Computed values

formula & space group & functional & result \\
\hline
ScPt6Ga & P4/mmm & r²SCAN & states at the Fermi level 0.66 per eV per atom \\
CaSc2MgAu4 & R-3m & r²SCAN & volume 19.9 Å³/atom \\
La3ZrPd12 & P4/mmm & r²SCAN & colour CIELAB (L*) 79; colour CIELAB (a*) -3; colour CIELAB (b*) 3; colour CIELAB (C*) 4 \\
VRh2Cu & Pmmn & r²SCAN & bulk modulus 244 GPa \\